Computed values

optB86b-vdW run on GaCu₂La₂ (101) surface [P4/mbm, No. 127], 3.5 Å film finished: electronic DOS in a window of about ±0.2 eV centered on the Fermi energy = 0.934 states/eV per atom
PBEsol run on Ta2MoCo8Ni [P3m1], neutral Co vacancy (next to 6 Co, 2 Mo, 1 Ni and 3 Ta), 36-atom cell finished: mean outward NN displacement Δr around the defect = -0.047 Å, displacement d_max of the most displaced host atom = 0.222 Å
r2SCAN+D3(BJ)-ATM run on Al₄PAsSb₂ [P3m1, No. 156], Ti_Al (next to 1 As and 3 Sb), 1 in 36 (remark: doubtful: the run may have ended in a false, metastable or unconverged electronic or spin state) finished: ΔE_sub = 1.0 eV
optB88-vdW run on Ca5Zn2Al [Fmmm] finished: electronic DOS in a window of about ±0.4 eV centered on the Fermi energy = 0.865 states/eV per atom
SevenNet-l3i5 (machine-learned potential) run on TaNbWMo3 [P21/m] (remark: without LO-TO splitting) finished: highest Γ-point phonon frequency = 212 cm-1
PET-OMat-S (machine-learned potential) run on Co₃MoTi₄ (110) surface [P4/mmm, No. 123], 6.4 Å film finished: specific surface energy = 2.0 J/m²
vdW-DF-cx run on PtRh₂Ir (112̄0) surface [R3̄m, No. 166], 4.1 Å film finished: work function φ = 4.6 eV
PBEsol run on Al₄Cu₃Ag₂Ti (010) surface [Cm, No. 8], 8.3 Å film finished: electronic DOS in a window of about ±0.2 eV centered on the Fermi energy = 0.495 states/eV per atom
mBEEF run on Rh₃Ru (311) surface [Pm3̄m, No. 221], 9.1 Å film finished: work function φ = 4.8 eV
HSE06 run on InAgPtSc, (110) surface slab, about 12 Å thick, with Au for the outermost Ag (remark: doubtful) finished: electronic DOS in a window of about ±0.2 eV centered on the Fermi energy = 0.377 states/eV per atom
mTASK run on Al₄Si₄TeSe₃ [Pm, No. 6] (remark: doubtful) finished: electron band mass = 0.60 m_0
r2SCAN+D3(BJ)-ATM+SOC run on B2 RuTi [Pm3̄m, No. 221], Nb_Ru, 1 in 16 (remark: doubtful: it includes the strain energy of another functional's geometry) finished: ΔE_sub = 2.1 eV
revM06 run on SiGe [P63mc], neutral Si vacancy (site 1 of 3), 36-atom cell (remark: doubtful: the moment doesn't fit the electron count, so bands are partly filled on this k-mesh) finished: calculated energy gap between occupied and unoccupied states = 0.000 eV, cell spin magnetic moment = 1 Bohr magnetons, max. atomic spin moment ms = 0.243 Bohr magnetons
HSE06 run on Sr3CaZr4N8 [C2/m] finished: mean atomic volume = 14 Å^3/atom
HSE06 run on Ti₈C₃N₂ (110) surface [C2/m, No. 12], 10.2 Å film (remark: doubtful: it includes the strain energy of another functional's geometry) finished: specific surface energy = 2.6 J/m²
r²SCAN run on La3InO3 [C2/m], neutral In vacancy, 28-atom cell (remark: doubtful) finished: electronic DOS in a window of about ±0.4 eV centered on the Fermi energy = 0.253 states/eV per atom
MS-PBEl run on NiPt₅GeSi₂ [Cm, No. 8], V_Pt× (11-fold site), 27-atom cell finished: electronic DOS in a window of about ±0.4 eV centered on the Fermi energy = 0.261 states/eV per atom
PBEsol+DMFT run on MgTi3Co4 [R-3m], neutral Ti vacancy (8-fold site), 32-atom cell finished: largest long-lived d-shell local moment in the paramagnetic state = 0.315 Bohr magnetons, max. d-shell μ_inst = 1.627 Bohr magnetons
LDA run on Al₂Ge₂O₇ [P2₁/m, No. 11], Al_Ge× (site 1 of 2), 44-atom cell finished: cell spin magnetic moment = 1 Bohr magnetons, max. atomic spin moment ms = 0.353 Bohr magnetons
r2SCAN+D3(BJ)-ATM run on CdHg2S2Se [C2], Sb substituting for Se, 1 in 4 finished: cell spin magnetic moment = 1 Bohr magnetons, max. atomic spin moment ms = 0.315 Bohr magnetons
HSE06 run on AlGa₃Zr₃ (001) surface [C2/m, No. 12], 12.6 Å film (remark: doubtful: it includes the strain energy of another functional's geometry) finished: specific surface energy = 2.0 J/m²
r²SCAN run on AlPt₄Sc₂Si [Amm2, No. 38] finished: electronic DOS in a window of about ±0.4 eV centered on the Fermi energy = 0.316 states/eV per atom
LDA run on Na₂HSI [P1̄, No. 2] finished: calculated largest energy gap near the Fermi level = 3.129 eV, calculated energy gap between occupied and unoccupied states = 3.129 eV
LDA run on Zr3Co4Ge4 [C2/m], Ni substituting for Co, 1 in 12 finished: electronic DOS in a window of about ±0.4 eV centered on the Fermi energy = 0.743 states/eV per atom
HSE06 run on AlTi₂ [I4/mmm, No. 139], Pb_Al, 1 in 9 finished: ΔE_sub = 1.1 eV
HSE06 run on Al₂InNP₂ (100) surface [Imm2, No. 44], 7.5 Å film finished: average nearest-neighbor distance = 2.048 Å, slab thickness between the outermost nuclei = 6.294 Å, separation of the closest pair of atoms = 1.779 Å
r²SCAN run on GaAl₂P₂As (010) surface [Imm2, No. 44], 5.9 Å film finished: CBM depth below vacuum = 5.0 eV
N12-SX run on Cs2HgF4 [I4/mmm], (001) surface, 21.4 Å film finished: calculated smallest valence-to-conduction band gap at the same k-point = 5.066 eV
PBEsol run on B2 iron monoaluminide, Ga_Fe, 1 in 16 finished: electronic DOS in a window of about ±0.4 eV centered on the Fermi energy = 1.041 states/eV per atom, degree of spin polarisation around EF = -49.66 %, cell spin magnetic moment = 8.351 Bohr magnetons, max. atomic spin moment ms = 1.278 Bohr magnetons
r²SCAN run on Ag₃Au (001) surface [Cmcm, No. 63], 9.4 Å film (remark: doubtful: the k-mesh, or the interpolation on it, may be too coarse) finished: work function φ = 4.5 eV
r2SCAN+D3(BJ) run on 1T-titanium(IV) selenide, C_Se, 1 in 18 finished: length of lattice vector a = 3.522 Å, unit cell dimension c = 5.956 Å, average of the 3 shortest interatomic distances from the doping site = 1.955 Å, ΔV/V (per-atom volumes) = -2.365 %
PBEsol run on Pt₂RbSe₃ [R3̄m, No. 166], P_Se, 1 in 12 finished: ΔE_sub = 0.7 eV